Computed values

Task: estimate the PET-OMat-S (machine-learned potential) result for Fe6Co6PtNi (space group P4mm) (+1% biaxial strain in the (100) plane).
Answer: energy difference ΔE with respect to the unstrained lattice 0.980 meV atom⁻¹ and mean biaxial stress (tension positive) 1.386 GPa

Task: estimate the DFT (PBEsol) result for GeSi2O6 (space group C2) (+3% biaxial strain in the (001) plane).
Answer: cell parameter a 8.930 Å, lattice constant b 5.074 Å, length of lattice vector c 5.456 Å, crystal density 3.020 g/cm^3, average nearest-neighbor distance 1.640 Å and minimum first-shell coordination distance d_min of O 1.623 Å